First-principles data

HP-SnPdLa | DFT-HSE06 | lowest zone-center optical phonon frequency (negative if imaginary): 81.96 cm^-1
BAl3P3As (space group P3m1) | SevenNet-l3i5 (machine-learned potential) | lowest zone-center optical phonon frequency (negative if imaginary): 67.37 cm^-1
CaSiF6 (calcium hexafluorosilicate) (space group Fm-3m) | DFT (LDA) | lowest zone-center optical phonon frequency (negative if imaginary): -32.98 cm^-1 | average high-frequency dielectric constant: 1.887 | directionally averaged long-wavelength refractive index: 1.373 | Δn (n_e − n_o): 0.000
zinc silicate-III (space group Pnma), +4.5% shear strain between [001] and [010] | PET-OMat-S+D3(BJ) (machine-learned potential) | lowest zone-center optical phonon frequency (negative if imaginary): 68.27 cm^-1